How well do first-principles methods describe BaPtAs (P213)?

Lattice constant a
- expt.: 6.716 Å (SrSi2-type derivative)
- calculated, PBE: 6.822 Å
- calculated, PBEsol: 6.718 Å